With GGA-PBEsol, we obtain for MnFe2Ni (#166) (remark: doubtful; without LO-TO splitting) a highest optical phonon frequency at Γ of 272 cm-1. With GGA-PBEsol, we obtain for BaSrSnS4 (#40) a hole effective mass (harmonic mean over directions) of 0.656 m_0, a Voigt–Reuss–Hill shear modulus of 16.78 GPa, a VRH Young's modulus of 42.92 GPa, a highest Γ-point phonon frequency of the simulation cell of 344.8 cm-1, an energy of mixing ΔE_mix (reference states: Sr2SnS4 and Ba2SnS4, both in space group Ama2) of -3.151 meV atom⁻¹ and a Voigt-Reuss-Hill Poisson ratio ν_VRH of 0.279. Calculations on HfTiNiW3 (#160) with r²SCAN yield an enthalpy of formation of -0.01 eV per atom. With rVV10, we obtain for ZnGa2SnO6 (#164) (remark: without LO-TO splitting) a highest optical phonon frequency at Γ of 712 cm-1. With r²SCAN, we obtain for ScAsS2 (#1) a bulk modulus B_0 of 30 GPa. Calculations on Ca2H2BrI (#99) (on the lattice of Sr2H2BrI) with r²SCAN yield a wavenumber of the lowest-lying optical phonon at the Brillouin zone centre (negative if imaginary) of 52.13 cm-1, an average high-frequency dielectric constant of 3.769, a polarization-averaged long-wavelength refractive index of 1.941 and a birefringence n_∥ − n_⊥ relative to the optic axis of -0.050. With MACE-MPA-0 (machine-learned potential), we obtain for GaScIn2N4 (#8) (-1% biaxial strain in the (100) plane) an elastic strain energy of 2.841 meV atom⁻¹ and an average of the two in-plane principal stresses (tension taken as positive) of -3.917 GPa. With LDA, we obtain for La3Te2S (#164) (at 6 GPa) an average DOS within approximately ±0.2 eV of the Fermi level of 0.587 states/eV per atom.